DFT results

According to rev-vdW-DF2, B4N3As in No. 187 has a theoretical density of 2.923 g cm⁻³, an avg. NN distance rNN of 1.625 Å, an a of 2.814 Å, a unit-cell edge length c of 13.27 Å and a mean distance d_avg of the 3 nearest atoms from the As site of 1.625 Å.

At the DFT (PBEsol) level, the tungsten molybdenum oxide WMoO5 in No. 107 shows a theoretical density of 4.845 g cm⁻³, an avg. NN distance rNN of 1.869 Å, an a of 5.223 Å, a unit-cell edge length c of 9.039 Å and a mean distance d_avg of the 5 nearest atoms from the W site of 1.879 Å.

According to DFT (PBE), ScGe2TaO8 in No. 82 has a theoretical density of 6.698 g cm⁻³, an avg. NN distance rNN of 1.846 Å, an a of 4.842 Å, a unit-cell edge length c of 10.55 Å and an avg. 1NN shell distance (Ge site) of 2.093 Å.

At the DFT (PBEsol) level, the tin lead germanide SnPbGe2 in No. 115 shows a theoretical density of 6.512 g cm⁻³, an avg. NN distance rNN of 2.678 Å, an a of 4.392 Å, a unit-cell edge length c of 6.227 Å and a mean distance d_avg of the 4 nearest atoms from the Pb site of 2.720 Å.

At the DFT (PBEsol) level, the scandium aluminum bismuth oxide Sc2AlBiO6 in No. 146 (R3 order with 38% unlike pairs) shows a theoretical density of 5.995 g cm⁻³, an avg. NN distance rNN of 2.012 Å, an a of 5.367 Å and a unit-cell edge length c of 28.11 Å.

At the DFT-LDA level, Na2ClI in No. 166 shows a theoretical density of 3.408 g cm⁻³, an avg. NN distance rNN of 2.880 Å, an a of 4.159 Å, a unit-cell edge length c of 20.33 Å and a mean distance d_avg of the 6 nearest atoms from the Na site of 2.945 Å.

At the DFT (PBEsol) level, the indium gallium aluminum phosphide InGaAlP3 in No. 156 shows a theoretical density of 3.850 g cm⁻³, an avg. NN distance rNN of 2.383 Å, an a of 3.954 Å, a unit-cell edge length c of 9.699 Å and a mean distance d_avg of the 4 nearest atoms from the P site of 2.424 Å.

At the DFT (PBEsol) level, the iridium gallium silicide Ir4Ga3Si in No. 229 shows a theoretical density of 15.36 g cm⁻³, an avg. NN distance rNN of 2.605 Å, an a of 6.015 Å and a mean distance d_avg of the 8 nearest atoms from the Si site of 2.605 Å.